With optB88-vdW//rev-vdW-DF2, we obtain for CH3Br* → CH3* + Br* on the Si-terminated tetragonal WSi2(112) surface (remark: not checked against measurements) a reaction energy with each species adsorbed separately of -2.39 eV. Calculations on gaseous InH3(CO) (name: carbonyltrihydridoindium) with ωB97M-V//ωB97X-D3(BJ) yield a cation total energy change from the neutral's equilibrium geometry to its own (a weakly bound complex of fragments) of -0.97 eV. With PBE0-D3(BJ)//ωB97X-D3(BJ), we obtain for the gas-phase dissociative ionization e⁻ + SiCl2I2 → SiCl2I⁺ + I + 2 e⁻ (remark: not checked against measurements) a thermochemical onset at 0 K of 10.64 eV. Calculations on HfI4 adsorbed on a full inhibitor layer of acetylacetone (enol) (bound by Hacac → C5H7O2* + ½ H2; 2.7 per nm²), less one molecule per cell, on bare Cu(111) (1.48 nm² cell) with optB88-vdW//r²SCAN+rVV10 (remark: not checked against measurements; the inhibitors move aside, over an unknown barrier) yield a molecular adsorption energy, E(surface + molecule) − E(surface) − E(molecule) of -3.15 eV. Calculations on an O atom (bonded to 1 In and 2 Ga at 1.86 to 2.16 Å) in amorphous InGaO_x (In/Ga = 1/5) (pristine, quenched model 2) with r²SCAN (remark: such values missed their lab check; a learned potential made the glass) yield a ¹⁷O quadrupolar coupling constant C_Q of 5.67 MHz and an asymmetry parameter of the nuclear quadrupole interaction of 0.63. With transition-state theory on rev-vdW-DF2//r²SCAN+rVV10 (no better than guessing on published processes), we obtain for the initial uptake of tetrakis(dimethylamido)molybdenum with no inhibitor on Cu with native oxide, represented by Cu2O(100) bearing 5.6 bridging OH/nm², compared to a-SiO2 bearing 4.1 OH/nm² (p_precursor = 10 Pa) (remark: this method missed its lab check on sticking probabilities; first steps on ideal surfaces, not a film's selectivity; one patch of a glass that a learned potential made; the slab has a lower form; this approach missed its lab check on selectivity; uptake on SiO2 may be too high) a log10 of the uptake rate on oxidised Cu over that on SiO2 at 150 °C of -2.5, a log10 of the uptake rate on oxidised Cu over that on SiO2 at 250 °C of -3.4 and a log10 of the uptake rate on oxidised Cu over that on SiO2 at 350 °C of -4.1. Calculations on a surface O atom (bonded to Si, and to Si of the adsorbate; 0.3 Å below the adsorbate-free surface's top heavy atom) beside the adsorbed product of the step O-SiMe3* + O3 → O-SiMe2(CH2-OOOH)* (earlier: SiMe3(NMe2) binds at O-H and loses NMe2 as HNMe2) on silanol-terminated SiO2 (α-cristobalite, (101) face) with 4.9 single ≡Si–OH sites per nm² (0.61 nm⁻² coverage) with r²SCAN on r²SCAN+rVV10 geometries (remark: the product may have lower forms) yield a net Bader charge of the oxygen atom in the ground state of -1.64 e and an atoms-in-molecules (AIM) charge on O with the core vacancy present and its charge counted of -0.92 e. Calculations on interstitial fluorine in amorphous indium gallium oxide (In:Ga = 3:1) (total charge -1, fluoride configuration, F forming a 1.95 Å bond to Ga and a 2.33 Å bond to In) with r²SCAN (remark: a learned potential made the glass) yield a largest harmonic vibrational wavenumber with only the defect atoms free to move of 404 cm⁻¹ and a Bader charge on that F atom of -0.82 e. With RPBE//rev-vdW-DF2, we obtain for MoNBr2 adsorbed on Mo/N-terminated β-Mo2N(001) (remark: the same calculation in rev-vdW-DF2 missed its lab check; some starts fell apart, so it may be short-lived) a formation energy ΔE_f with respect to solid molybdenum and gaseous HBr, NH3 and H2 of -2.00 eV. With ωB97M-V//ωB97X-D3(BJ), we obtain for the gas-phase dissociation MoCl4(OMe) → MoCl4 + OCH3 (remark: not checked against measurements) a BDE at 0 K of 2.11 eV. With TASK, we obtain for a complex of one oxygen vacancy and added NH near the boundary between an amorphous SiO2 film and the underlying amorphous InGaZnO4 (atomistic model 2) (at a depth of 0.5 Å in amorphous InGaZnO4 from interface 2) (remark: one site in one model; one charge is only metastable; the glass itself may hold the carrier; the passivant doesn't stay bonded at the defect; the same calculation in HSE06 missed its lab check) a +2/+1 CTL referenced to the VBM of amorphous InGaZnO4 of -0.01 eV, a +2/0 CTL referenced to the VBM of amorphous InGaZnO4 of -0.01 eV and a +1/0 CTL referenced to the VBM of amorphous InGaZnO4 of -0.01 eV. With r²SCAN + Boltzmann transport with a constant mean free path, we obtain for intermetallic VRh [P4/mmm, No. 123] (geometry optimized at the r²SCAN level) (remark: this method missed its lab check; the lattice has imaginary phonons at 295 K in one or more functionals) an ordinary low-field Hall coefficient R_H for B ∥ a at 295 K (negative for electrons) of 0.912 ×10⁻¹⁰ m³/C, a low-field ordinary R_H (295 K, H ∥ c) of 0.400 ×10⁻¹⁰ m³/C and a direction-averaged ordinary low-field Hall coefficient R_H at 295 K (negative for electrons) of 0.741 ×10⁻¹⁰ m³/C. Calculations on the reaction SiH2(g) + H* → SiH3* (insertion in a surface bond) at a surface Ge atom next to Ge on (2×1) phase of H-covered Si(001) (slab model with a 2.36 nm² lateral cell) with RPBE//r²SCAN+rVV10 (remark: not checked against measurements; a structure isn't fully relaxed) yield an E(product) − E(separated reactants) of -2.59 eV. Calculations on dicarbonyl(methylcyclopentadienyl)(nitrosyl)molybdenum adsorbed on a full inhibitor layer of aniline (bound by aniline → C6H6N* + ½ H2; 2.0 per nm²) on bare tungsten(110) (1.48 nm² surface unit cell, gas-phase pressure of 10 Pa) with transition-state theory on optB88-vdW//r²SCAN+rVV10 (remark: not checked against measurements; with estimated vibrations) yield a log10 of the equilibrium fractional coverage by the intact molecule at 250 °C, ignoring reactions of 0.0. Calculations on the reaction Hf(NMe2)4 → C8H23HfN4* + H* (by C-H scission; Hf(NMe2)4 = tetrakis(dimethylamido)hafnium) at a full inhibitor layer of 3-hexyne (bound by hexyne → C6H9* + ½ H2; 3.3 per nm²) on bare molybdenum(110) (1.54 nm² of surface per supercell) with r²SCAN+rVV10 yield a r‡(C–H) for the reacting atoms of 1.73 Å, a r‡(H–Mo) for the reacting atoms of 1.86 Å and a r‡(C–Mo) for the reacting atoms of 2.42 Å. Calculations on B2 YIn with r²SCAN yield a cell parameter a of 3.755 Å. Experimentally, it has a = 3.806 Å (CsCl type, 298 K). Calculations on a 5-layer stack of WSe2 in AbA CaC BcB CbC BaB stacking (sites labeled bottom to top, uppercase for anions and lowercase for cations) with HSE06 on r²SCAN+rVV10 geometries (remark: not checked against measurements) yield an E_CBM(0.53 Γ→K) − E_vac (top side) of -3.640 eV, a layer-resolved CBM weight (layer 1, numbered bottom to top) of 3 %, a layer-resolved CBM weight (layer 2, numbered bottom to top) of 16 %, a layer-resolved CBM weight (layer 3, numbered bottom to top) of 38 %, a layer-resolved CBM weight (layer 4, numbered bottom to top) of 34 % and a layer-resolved CBM weight (layer 5, numbered bottom to top) of 9 %. With HSE06 ΔSCF, we obtain for an O atom (bonded to 2 Ga at 1.88 to 2.13 Å, 1 Al at 1.94 Å and 1 In at 2.42 Å; 2.8 Å from the defect's centre; 0.2 Å into the amorphous InGa3Zn2O8 from the interface) at an O vacancy with added Cl (charge +1; 0.8 Å into the amorphous InGa3Zn2O8 from the interface) in a stack of a-Al2O3 on a-InGa3Zn2O8 (remark: atoms' shifts narrowly missed their lab check; one small model of the interface) an O 1s chemical shift relative to the same atom in the absence of the defect of 0.56 eV. Calculations on the reaction O-[C3H7Cl2Si]* + HfCp(NMe2)3 → O-Hf(C5H5)(NMe2)2* + [C3H7Cl2Si]NMe2 (HfCp(NMe2)3 = (cyclopentadienyl)tris(dimethylamido)hafnium) at a full inhibitor layer of trichloro(propyl)silane (bound by Si(nPr)Cl3 + H* → SiC3H7Cl2* + HCl; 2.5 per nm²) on amorphous HfO2 with 6.7 OH per 100 Å² of surface (1.19 nm² surface unit cell, gas-phase pressure of 10 Pa) with transition-state theory on ωB97M-V//r²SCAN+rVV10 (remark: not checked against measurements; from a constrained structure, not a true saddle; one patch of a glass that a learned potential made; the final products' energy is unknown; with estimated vibrations) yield a log10 of net reaction events per site per second at 150 °C, disregarding competing reactions of -39.3, a log10 of net reaction events per site per second at 250 °C, disregarding competing reactions of -33.1 and a log10 of net reaction events per site per second at 350 °C, disregarding competing reactions of -29.0. With r²SCAN, we obtain for Si on La's site in hexagonal La2O3 [P-3m1] (charge -1, atom: O with 1 Si at 1.73 Å and 3 La at 2.51 to 2.75 Å, 1.7 Å from the defect) a net Bader charge on O in the ground state of -1.55 e and a defect-induced change in the Bader charge on oxygen of -0.19 e. Calculations on the reaction Ru(C6H6)(chd)* → Ru(cyclo[CCHCHCHCHCH])(chd)* + H* on Ru(0001) precovered with 7.5 H per nm² (1.59 nm² cell, chd: 1,3-cyclohexadiene) with harmonic transition-state theory on rev-vdW-DF2 (remark: this method missed its lab check on clean surfaces' barriers; any barrier to entering the layer is left out; may be too fast, as any rise to the separated fragments isn't counted) yield a log10 of the reactive uptake coefficient at 300 °C, excluding site blocking by the layer of 0.0. With optB88-vdW on rev-vdW-DF2 geometries, we obtain for an ordered monolayer of the amine C8H19N (R-NH2 → RNH2*, R = octyl) on (0001) face of bare cobalt (areal density 3.81 nm⁻², 1-molecule supercell) (remark: not checked against measurements; uncertain by about 0.2 μB) a Δμ_spin of the ferromagnetic slab (coated − uncoated) of -0.3 μB per molecule. With PBEsol, we obtain for the In2S3 analogue of monolayer α-In2Se3 (under -4% biaxial strain, relaxed from a polar initial structure, fourfold-coordinated metal at the bottom and sixfold-coordinated metal on top) (remark: not checked against measurements; another form is lower than the polar one) a VB edge position relative to E_vac on the upper side of -6.747 eV and a conduction-band minimum (CBM) measured from the upper-surface vacuum level of -5.574 eV. Calculations on the gas-phase dissociative ionization e⁻ + SiF3(OEt) → SiF3 + OEt⁺ (rearranged) + 2 e⁻ with PBE0-D3(BJ)//ωB97X-D3(BJ) (remark: not checked against measurements) yield a thermochemical onset at 0 K of 11.48 eV.